{"compound": "Na2GeClBr3", "space_group": "Immm", "method": "PBEsol", "remark": "without LO-TO splitting", "maximum zone-center phonon frequency (no LO-TO splitting) [cm-1]": 168}
{"compound": "RuBiSe", "space_group": "P21/c", "method": "PET-OMat-S (machine-learned potential)", "mean atomic volume [Å^3/atom]": 21.6}
{"compound": "WNbGeSi3", "space_group": "Cm", "method": "SOGGA11", "mean atomic volume [Å^3/atom]": 14.9}
{"compound": "Al-Ti-Ta compound AlTiTa", "space_group": "No. 129", "method": "HSE12s", "calculated E_gap [eV]": 0.00}